DFT results

Ge2AlGa3O8 (P1) was studied in DFT-HSE06 (remark: doubtful: it includes the strain energy of another functional's geometry), where its ΔE_mix vs. Ama2 GeGa₂O₄ and Ama2 GeAl₂O₄ equals 1.313 meV/atom.